At the PBEsol level, FrRb$_3$I$_4$ (Cmmm, #65) shows a min. optical phonon freq. at Γ (imag. as negative) of 20.48 cm⁻¹, an average electronic part of the relative permittivity of 2.898 and a zero-frequency electronic refractive index (directional average) of 1.702.